Calculated properties

r²SCAN+U shifted to the HSE06 gap predicts that CeH2CP2O6 (C2/m, No. 12) has an index of refraction at 21° to the a-axis for a wavelength of 589 nm of 1.89, a refractive index along the b axis at 589 nm of 1.97 and an index of refraction at 589 nm for light polarized 44° from the c-axis of 2.02.
r²SCAN predicts that V3MnGa2C2 (P3m1, No. 156) has a G of 120 GPa, a Young's modulus E of 292 GPa, a Poisson's ratio of 0.22, a mass per unit volume of 6.57 g cm⁻³, a bulk modulus under hydrostatic loading of 173 GPa and an A^U of 0.09.
r²SCAN+rVV10 gives La4BiSbS2 (P2/m, No. 10) an average Bader volume of La of 23.9 Å^3, an average Bader volume of Bi of 43.2 Å^3, an average Bader volume of Sb of 42.2 Å^3 and an average Bader volume of S of 30.3 Å^3.
r²SCAN+U shifted to the HSE06 gap gives CdNi2AsO6 (P1) a n(0) of 2.36, an ε_inf of 5.57, an optical constant n at 589 nm of 3.22, a long-wavelength refractive-index anisotropy of 0.435, a Δn(589 nm) of 1.452 and an optical absorption edge at 1 μm⁻¹ (direct transitions only) of 2.09 eV.
r²SCAN+rVV10 predicts that Rb6AuI5 (C2/m, No. 12) has an average Bader volume of Rb of 30.6 Å^3, an average Bader volume of Au of 56.3 Å^3 and an average Bader volume of I of 63.9 Å^3.
r²SCAN gives Ti4Ta2WMo2 (P-1, No. 2) a lightness (L*) of 78, a CIELAB red-green coordinate a* of 4, a colour coordinate b* of 3 and a C* of 5.
r²SCAN predicts that MgRh2Ge (Fm-3m, No. 225) (remark: metallic, and in good metals electrons carry most of the heat) has a Pugh's ratio B/G of 2.30, a P-wave velocity VP of 5.64 km s⁻¹, a transverse sound velocity of 2.96 km s⁻¹, an average acoustic velocity of 3.31 km s⁻¹, a Debye characteristic temperature of 410 K and a lower limit of lattice thermal conductivity of 1.1 W/(m·K).
r²SCAN predicts that Ca2MgIn2 (C2/m) has a formation energy of -0.45 eV atom⁻¹.
r²SCAN predicts that Mg5I2O12 (P1) has an average Bader volume of Mg of 4.8 Å^3, an average Bader volume of I of 8.2 Å^3 and an average Bader volume of O of 13.6 Å^3.
r²SCAN gives Ta2Pt9Al (P4/mmm) an average Bader volume of Ta of 11.7 Å^3, an average Bader volume of Pt of 17.2 Å^3 and an average Bader volume of Al of 6.0 Å^3.
r²SCAN+U+rVV10 gives K2MoBr4Cl2 (C2/m, No. 12) a distance between the nearest molybdenum and chlorine atoms of 2.37 Å, a distance between the nearest molybdenum and bromine atoms of 2.57 Å and a distance between the nearest potassium and chlorine atoms of 3.19 Å.
r²SCAN+rVV10 predicts that Na2CrPa2Se6 (P-1, No. 2) has a cell volume per atom of 27.0 Å3/atom.
r²SCAN+rVV10 predicts that C16H16Cl2GaNO3 (P-1, No. 2) has a number of 3p electrons per chlorine atom in filled states of 5.0 and a barycentre of the filled part of the Cl 3p band referenced to the valence band edge Ev of -3.81 eV.
r²SCAN+rVV10 gives ZnAu2Br4 (I-42m, No. 121) a distance between the nearest zinc and bromine atoms of 2.42 Å and a distance between the nearest gold and bromine atoms of 2.66 Å.
r²SCAN+rVV10 gives CsEu2Cl5 (I4/mcm) a theoretical band gap of 1.11 eV.
r²SCAN predicts that Bi14WO24 (I4/m, No. 87) has a number of 2p electrons per oxygen atom in filled states of 5.0 and an O 2p-band center vs. EF (occupied states) of -2.39 eV.
r²SCAN+rVV10 shifted to the HSE06 gap predicts that C2H12N2O7P2 (P-1, No. 2) has an optical absorption edge at 1 μm⁻¹ (direct transitions only) of 8.20 eV, a theoretical absorption onset relative to the band gap of 0.66 eV, an optical absorption edge at 10 μm⁻¹ (direct transitions only) of 9.20 eV, a direct contribution to the absorption coefficient at 589 nm of 0.00 per μm and a theoretical maximum power conversion efficiency of a 0.5 μm thick solar cell from direct absorption of 0.0 %.
r²SCAN+rVV10 shifted to the HSE06 gap predicts that Rb3KCdCl6 (R-3c, No. 167) has a n(0) of 1.63, an ε_inf of 2.67, an optical constant n at 589 nm of 1.65, a long-wavelength refractive-index anisotropy of 0.005, a Δn(589 nm) of 0.005 and a Vd of 45.
r²SCAN predicts that Sc3Zr2TiN6 (C2/m, No. 12) has a density of electronic states at εF of 0.28 per eV per atom.
r²SCAN predicts that Cr2Zn9Ga3 (P-3m1, No. 164) has a Fermi-level DOS projected onto Cr 3d orbitals (per eV per Cr atom) of 1.19, a Fermi-level DOS projected onto Zn 3d orbitals (per eV per Zn atom) of 0.010, a Fermi-level DOS projected onto Ga 4s orbitals (per eV per Ga atom) of 0.044 and a Fermi-level DOS projected onto Ga 4p orbitals (per eV per Ga atom) of 0.36.
r²SCAN shifted to the HSE06 gap gives CsRbF3 (Cm, No. 8) a n(0) of 1.53, an ε_inf of 2.35, an optical constant n at 589 nm of 1.57, a long-wavelength refractive-index anisotropy of 0.261, a Δn(589 nm) of 0.335 and a Vd of 15.
r²SCAN+U gives CsCr3O8 (Pnma, No. 62) a formation energy of -1.96 eV atom⁻¹.
r²SCAN + spin-orbit coupling gives CaBi2O3(TeO3) (R3, No. 146) a valence-band spin-splitting energy of 0.00 meV and a conduction-band spin splitting of 510 meV.
r²SCAN gives La2Au3Si (Pmm2, No. 25) a stiffness matrix element C11 of 72.6 GPa, a stiffness matrix element C12 of 70.1 GPa, a stiffness matrix element C13 of 67.9 GPa, a stiffness matrix element C22 of 165 GPa, a stiffness matrix element C23 of 89.3 GPa and a stiffness matrix element C33 of 150 GPa.